Computed values

When tungsten(VI) oxide [P6/mmm, No. 191] is calculated with WC, the calculated bandgap is 0.0 eV. When WO3 (P21/c) is measured, the band gap is 2.7 eV.
When SnMn2SeS2 [C2/m] is calculated with PET-OMat-S (machine-learned potential) (remark: not the ground state), the bulk modulus K is 30 GPa.
We ran SevenNet-0 (machine-learned potential) on BaAg₂IrF₈ (barium silver iridium fluoride) [P2/m, No. 10] and found that its V/N is 17 Å3/atom.
We ran DFT-HSE06 on the Cs-K-Bi compound Cs₃K₃Bi₂ [P3m1, No. 156] and found that its formation energy from the elements is -0.4 eV/atom.